{"compound": "LaScSe3", "space_group": "Pnma", "method": "r2SCANh", "volume [A^3/atom]": 24.6}